Within LDA, Si8Ge3C3Sn2 (P3m1) (remark: doubtful: it includes the strain energy of another functional's geometry) is found to have a ΔE<sub>mix</sub> vs. P3m1 Si<sub>4</sub>Ge<sub>3</sub>Sn and P3m1 Si<sub>4</sub>C<sub>3</sub>Sn of 160.3 meV atom⁻¹.